Simulation summary

Within rigid-ion Morse (force field), MgZn2O3 (Imm2, no. 44) (under 10 GPa pressure) is found to have a mean atomic volume of 11.1 Å³ per atom. GeSi5C6 (P31m) (+1% biaxial strain in the (10-10) plane, other dimensions held) was studied in GW (G0W0@PBE), where its computed smallest direct gap equals 3.115 eV. LiMn2PbF9 (C2/c) was studied in PBE+U, where its magnetic moment equals 0.61 μB per atom. Within CHGNet 0.3.0 (machine-learned potential), WTi3O8 (C2/m, no. 12) (+2.25% isotropic strain within the (010) plane) is found to have a strain-induced change in total energy of 5.753 meV atom⁻¹ and an average in-plane stress (tensile positive) of 3.989 GPa.